Q: What does PBEsol give for substitutional sodium on the rubidium site in perovskite RbUO3 (on 1 of 8 sublattice sites)?
A: The total magnetic moment per cell is 8 μ_B and the largest on-site spin moment is 0.846 μ_B.

Q: What does PBEsol give for As substituting for S in RaS2 (C2/c) (1 in 16)?
A: The total magnetic moment per cell is 1 μ_B and the largest on-site spin moment is 0.264 μ_B.

Task: estimate the r2SCAN result for substitutional carbon on the nitrogen site (5-fold site) in Mg3N2 (No. 194) (on 1 of 28 sublattice sites).
Answer: total magnetic moment per cell 1 μ_B and largest on-site spin moment 0.510 μ_B

Q: What does r2SCAN give for a neutral Ga vacancy (site 2 of 2) in InGa4N5 (Imm2) (30-atom cell)?
A: The total magnetic moment per cell is 3 μ_B and the largest on-site spin moment is 0.665 μ_B.